Calculated properties

compound & symmetry & functional & remark & result \\
\hline
Cd$_{3}$SeTe$_{2}$ & C222 & DFT (PBEsol) & - & volumetric mass density 6.575 g/cc; ⟨d$_{NN}$⟩ 2.747 angstrom; lattice parameter a 4.486 angstrom; cell length b 7.531 angstrom; mean first-shell distance at the Cd site 2.747 angstrom \\
BaLaBS$_{4}$ & C2/m & HSE06 hybrid DFT & - & volumetric mass density 4.020 g/cc; ⟨d$_{NN}$⟩ 2.305 angstrom; lattice parameter a 14.57 angstrom; cell length b 6.182 angstrom; cell parameter along the c axis 7.752 angstrom; angle β between the conventional lattice vectors a and c 100.7 deg \\
CrBrI$_{2}$ & Cmcm & r2SCAN+rVV10 & not the ground state & volumetric mass density 4.834 g/cc; ⟨d$_{NN}$⟩ 2.619 angstrom; lattice parameter a 12.19 angstrom; cell length b 6.715 angstrom; cell parameter along the c axis 6.475 angstrom; minimum distance from Cr to any other atom 2.507 angstrom \\
C$_{20}$H$_{16}$Cl$_{4}$Cu$_{4}$P$_{4}$ & P-1 & r2SCAN+D3(BJ) & - & volumetric mass density 2.183 g/cc; ⟨d$_{NN}$⟩ 1.342 angstrom; lattice parameter a 7.452 angstrom; cell length b 9.515 angstrom; cell parameter along the c axis 9.659 angstrom; mean distance d$_{avg}$ of the 2 nearest atoms from the P site 1.728 angstrom \\